Crystal	Case	Method	Remark	Adsorption energy before reaction (negative if bound) [eV]	Reaction energy (from the separated reactants to the product) [eV]
chlorine-covered silicon (110) surface	reaction SiCl2(g) + Cl* → SiCl3* (insertion in a surface bond) at a surface Si atom, 1.25 nm² simulation cell	rev-vdW-DF2//r²SCAN+rVV10	not checked against measurements; includes the strain of a crowded layer	-0.33	-0.77
amorphous SiO₂ surface with 4.1 fluorine atoms per square nanometer	etch step (*O)2SiF2 + H(g) → (*O)SiHF2 + *O• (H• breaking the Si-O back bond, from the Si side), site with one Si having initial d(Si–F) = 1.56, 1.58 Å and d(Si–O) = 1.60, 1.61 Å, breaking the 1.60 Å bond, cell area 1.45 nm²	rev-vdW-DF2//r²SCAN+rVV10	not checked against measurements; one patch of a glass that a learned potential made; one site of one small amorphous model; the surface is metastable, as it has a lower form	-0.04	1.71